First-principles data

optB88-vdW//rev-vdW-DF2 run on Si-terminated MoSi₂(101̄1) slab (hexagonal bulk structure) with CHCHCHCH adsorbed (remark: the same calculation in rev-vdW-DF2 missed its lab check) finished: formation energy (reference species: CH₄(g), H₂(g)) = 3.84 eV
optB88-vdW//rev-vdW-DF2 run on surface-bound Si(CH₃)₂(N(C(CH₃)(NCH₃))(CH₃)) on a (0001)-oriented ruthenium substrate (remark: the same calculation in rev-vdW-DF2 missed its lab check) finished: E_form using CH₄, NH₃, SiH₄ and H₂ gases as references = 1.66 eV
r2SCAN+rVV10//rev-vdW-DF2 run on CH₃C* on Al/Ni-terminated NiAl(110) (remark: the same calculation in rev-vdW-DF2 missed its lab check) finished: formation energy (reference species: CH₄(g), H₂(g)) = 2.25 eV
r2SCAN+rVV10//rev-vdW-DF2 run on Mo(CH3C(CH2)(CH3)N)((CH3)3CN)(N(CH3)2)2 adsorbed on Si-terminated Mo3Si(110) (remark: the same calculation in rev-vdW-DF2 missed its lab check) finished: formation energy relative to Mo(s), CH₄(g), NH₃(g) and H₂(g) = 8.60 eV
hybrid DFT (HSE06) run on near-interfacial nitrogen vacancy in the Si₄O₅N₂/Si(001) system, 4.1 Å into the amorphous Si₄O₅N₂ from interface 1, site bonded to 3 Si, E_F at the VBM of Si, vs. N₂ molecules (remark: one site in one model; the defect moves or rebonds away from this site; includes a wider rearrangement of the stack; not checked against measurements) finished: formation energy for a defect charge of +1 = 3.79 eV
HSE06 (relaxed in HSE06) run on N on O's site in amorphous In-Ga-Zn oxide (In:Ga:Zn = 1:3:2), at an O site originally bonded to Ga at 1.86 Å, Ga at 1.87 Å, Ga at 2.19 Å, In at 2.30 Å, Fermi level at the conduction band minimum, against ½N2 and ½O2 (remark: a learned potential made the glass; not checked against measurements, and a related check on crystals missed; one site in one model; includes a lasting rearrangement of the glass) finished: energy of formation for charge state +1 = 5.64 eV
DD-PBE0 run on Cl on O's site in amorphous In-Ga-Zn oxide (In:Ga:Zn = 2:1:1), at an O site originally bonded to Ga at 1.87 Å, Zn at 2.00 Å, In at 2.06 Å, Zn at 2.09 Å, Fermi level at the conduction band minimum, against ½Cl2 and ½O2 (remark: a learned potential made the glass; not checked against measurements; one site in one model; may include the glass's own relaxation) finished: energy of formation for charge state +1 = 2.76 eV, energy of formation for charge state -1 = 3.33 eV
r2SCAN+rVV10//rev-vdW-DF2 run on CH3CH(CH3)NCH adsorbed on Ni(111) (remark: the same calculation in rev-vdW-DF2 missed its lab check) finished: formation energy taking CH₄(g), NH₃(g) and H₂(g) as reference states = 3.14 eV
r2SCAN+rVV10//rev-vdW-DF2 run on CH3C(CH3)N adsorbed on W(110) (remark: the same calculation in rev-vdW-DF2 missed its lab check) finished: formation energy taking CH₄(g), NH₃(g) and H₂(g) as reference states = 0.69 eV
HSE06 (relaxed in HSE06) run on F on O's site in amorphous In-Ga-Zn oxide (In:Ga:Zn = 3:1:1), at an O site originally bonded to In at 2.12 Å, In at 2.24 Å, In at 2.34 Å, In at 2.37 Å, Fermi level at the conduction band minimum, against ½F2 and ½O2 (remark: a learned potential made the glass; not checked against measurements; one site in one model; a lower form of another sort isn't counted) finished: energy of formation for charge state +1 = -1.32 eV
DFT (r2SCAN) run on interstitial hydrogen close to the interface of Al₂O₃ with the (0001) face of 4H-SiC, 4.8 Å into the 4H-SiC from interface 2, the C face, (000-1), of 4H-SiC against Al2O3, bonded to 1 C + 1 Si at charge +1, bonded to 3 Si at charge -1, Fermi level at the VBM of 4H-SiC, against H2 molecules (remark: one site in one model; not checked against measurements) finished: formation energy for a defect charge of +1 = 1.02 eV, formation energy for a defect charge of 0 = 2.93 eV, formation energy for a defect charge of -1 = 3.73 eV
HISS run on defect of charge +2 consisting of holes self-trapped as a peroxide in a loosely packed amorphous InGaZnO₄ network of density 5.24 g/cm³, within a few Å of a VBM O site (initial bond lengths: O–Zn 1.83 and 1.90 Å, O–In 2.11 Å), E_F = E_CBM, vs. pristine film (remark: a learned potential made the glass; not checked against measurements, and a related check on crystals missed; one site in one model) finished: energy of formation for charge state +2 = 5.18 eV